DFT results

Within DD-r2SCAN, vanadium replacing Y in cubic yttrium oxide (Ia-3) (6-fold O-coordinated Y site, mean distance 2.28 Å, total magnetic moment 1 μB for q = +1 and 2 μB for q = 0) (remark: such values missed their lab check) is found to have an Eem^vert (e⁻ capture, initial q = +1) of 2.57 eV and an E_opt (vertical), electron photoionization to the conduction band from charge 0 of 5.13 eV.
C on O's site in monoclinic ZrO2 (P21/c) (on the O site with 4 Zr neighbours at a mean 2.21 Å, net spin 0 μB at charge 0 and 1 μB at charge -1, in a metastable form at charge 0) was studied in HISS (remark: one charge is never the lowest (negative U); a lower electronic state was found; the host also self-traps holes; such values missed their lab check), where its vertical PL energy, valence band hole captured by the defect at q = -1 equals 1.30 eV.
Y on Hf's site next to interstitial H in monoclinic HfO2 (P21/c) (net spin 1 μB at charge +1 and 0 μB at charge 0) was studied in DD-r2SCAN (remark: such values missed their lab check), where its Eem^vert (e⁻ capture, initial q = +1) equals 4.41 eV.
Within HISS, substitutional O in carbon (Fd-3m) (total magnetic moment 0 μB for q = +2 and 1 μB for q = +1) (remark: such values missed their lab check) is found to have an Eem^vert (e⁻ capture, initial q = +2) of 4.23 eV, an E_opt (vertical), electron photoionization to the conduction band from charge +1 of 5.98 eV and an E_opt (vertical), hole photoionization to the valence band from charge +2 of 1.79 eV.